First-principles data

| Crystal | Case | Theory | Remark | Trap energy ET − Ev in Al₀.₂₅Ga₀.₇₅N band-edge reference, vertical transition 0 → -1 [eV] | Reorganization energy in the final charge state, q = 0 → -1 [eV] | Trap energy ET − Ev in Al₀.₂₅Ga₀.₇₅N band-edge reference, vertical transition -1 → 0 [eV] | Reorganization energy in the final charge state, q = -1 → 0 [eV] | Mass-weighted structural difference between the equilibrium geometries in charge states 0 and -1 [amu^½ Å] |
|---|---|---|---|---|---|---|---|---|
| N at the O site near the SiO₂-on-Al₀.₂₅Ga₀.₇₅N polar-face interfaces | 1.3 Å into the amorphous SiO2 from interface 1, the metal face, (0001), of Al0.25Ga0.75N against SiO2, at a site bonded to 1 Ga + 2 Si | HSE06 | one site in one model; this method missed its lab check | 2.84 | 1.20 | 0.61 | 1.04 | 2.2 |